compound	space group	theory	result
Ge2S5	#2	r2SCAN+rVV10	C11 34.7 GPa; C12 4.9 GPa; C13 2.3 GPa; C22 30.8 GPa; C23 6.9 GPa; C33 19.5 GPa
lanthanum titanium niobium nitride (La2TiNbN5)	#36	r2SCAN+SOC	energy separation of the spin-split valence bands 4 meV; conduction band spin-splitting energy 0.00 meV
ScPdAl intermetallic	#189	r2SCAN	plasma frequency ωp 3.91 eV; vF,rms 3.63 ×10⁵ m/s; resistivity–mean free path product (ρλ) 13.5 ×10⁻¹⁶ Ω m²; ħω_p,min 3.18 eV; largest principal plasma frequency 5.07 eV; resistivity scaling figure of merit ρλ for the best axis 8.41 ×10⁻¹⁶ Ω m²
silver manganese fluoride (AgMnF5)	#15	HSE06	highest Mn on-site moment magnitude within atom-centered spheres 2.95 μB; highest Ag on-site moment magnitude within atom-centered spheres 0.32 μB
barium molybdenum ruthenium phosphide (BaMoRuP2)	#119	r2SCAN	Ba 5p orbital occupancy per atom 6.0; occupied Ba 5p band centre relative to EF -13.82 eV; Mo 4d orbital occupancy per atom 5.5; occupied Mo 4d band centre relative to EF -2.57 eV; Ru 4d orbital occupancy per atom 7.5; occupied Ru 4d band centre relative to EF -2.60 eV
CaZnAl intermetallic	#44	r2SCAN	bare intraband plasma frequency ħω_p 3.98 eV; minimum unscreened ħω_p over polarizations 3.69 eV; position of the lowest plasmon resonance 12.47 eV; −ε1/ε2 at 633 nm 0.30; total solar absorptance of an opaque surface 40 %; visible transmittance T_vis at a film thickness of 10 nm 22 %
NH4CdBr3	#62	r2SCAN+rVV10	nearest-neighbour N–H distance 1.02 angstrom; nearest-neighbour H–Br distance 2.39 angstrom; nearest-neighbour Cd–Br distance 2.69 angstrom
Cu3(SeO3)2F2	#12	HSE06	computed Eg^dir 3.73 eV